compound & case & method & remark & core-level Co 2p3/2 binding energy (from the Fermi level, calibrated to one measured line) [eV] \\
\hline
uncovered (111) face of CoSi2 with a terminal silicon–cobalt–silicon trilayer & surface Co atom (bonded to 7 Si, and to Cl of the adsorbate; 0.5 Å below the adsorbate-free surface's top heavy atom) beside reacted SiMeCl3 (split into CH3Cl2Si (on Co and Si) and Cl (on Co and Si)), at a coverage of 0.91/nm² & PBEsol ΔSCF on r²SCAN+rVV10 geometries & its lab check passed, but had no case like this; its calibration, in a metal, may not carry over; other products may be lower & 778.35 \\
bare Co(0001) & surface Co atom (bonded to H and 9 Co; level with the adsorbate-free surface's top heavy atom; one of 4 alike) beside reacted H2S (split into S (on Co) and 2 × H (on Co)), coverage 1.19 per nm² & r²SCAN ΔSCF on r²SCAN+rVV10 geometries & its calibration, in a metal, may not carry over; other products may be lower; about the mean of a spin-split line & 778.40 \\